DFT results

Calculations on O vacancy decorated with 2 H atoms near the amorphous HfO2/amorphous InGaZn4O7 interface (2.7 Å into the a-InGaZn4O7 from interface 1) with DFT-HSE06 (remark: one site in one model; includes a wider rearrangement of the stack; a lower structure may be missing; the passivant doesn't stay bonded at the defect; binding against interstitial H probably comes from the glass's unlike sites, not an attraction; not checked against measurements) yield a binding energy of 2 H atoms relative to separate interstitials 5.8 Å into amorphous InGaZn4O7 (positive if bound), Fermi level in the middle of the amorphous InGaZn4O7 band gap of 0.98 eV.